Compound & Space group & System & Method & Result \\
\hline
cubic MgO & #225 & (001)-plane biaxial strain: +2.4%, cell clamped out of plane & rigid-ion Morse (force field) & energy relative to the unstrained cell 12.38 meV/atom; mean in-plane stress, positive in tension 8.049 GPa \\
SnMoS4 & - & 2D sheet, under an in-plane biaxial strain of -1% & CHGNet 0.3.0 (machine-learned potential) & energy relative to the unstrained cell 1.902 meV/atom; mean in-plane stress, positive in tension -0.914 N/m \\